{"compound": "thermal ALD of Ru on Ru(0001) from Ru(cymene)(chd), then O3", "system": "doses: 10 Pa for 2 s then 100 Pa for 10 s, with 5 s purges, chd: 1,3-cyclohexadiene, cymene: p-cymene", "method": "a mean-field microkinetic model on rev-vdW-DF2 (worse than guessing on published processes)", "remark": "this model missed its lab check; the model has no sink for the precursor's carbon, so any that stays limits growth; self-limited growth", "net per-cycle Ru growth at 300 °C [atoms/nm²]": 1.9, "net per-cycle Ru growth at 400 °C [atoms/nm²]": 1.7}
{"compound": "thermal ALD of RuSi on Ru/Si-terminated CsCl-type RuSi(110) from Ru(acac)3, then SiH4", "system": "doses: 10 Pa for 2 s then 100 Pa for 10 s, with 5 s purges, acac: acetylacetonate", "method": "a mean-field microkinetic model on rev-vdW-DF2 (worse than guessing on published processes)", "remark": "this model missed its lab check; the model has no sink for the precursor's carbon, so any that stays limits growth; saturation is unsure, as dense layers rebuild the surface; no growth of RuSi, with solid SiC favoured; that may be false, as this functional puts deposition too far uphill; not yet steady", "net per-cycle Ru growth at 400 °C [atoms/nm²]": 0.00, "net per-cycle Si growth at 400 °C [atoms/nm²]": 0.00}